Crystal & Symmetry & Method & Crystallographic density D$_{x}$ [g cm⁻³] & ΔE vs. competing phases [meV per atom] & Cohesive energy [eV/atom] \\
\hline
rhombohedral MgZrN$_{2}$ & No. 166 & DFT-r2SCAN & 5.20 & 11 & 5.84 \\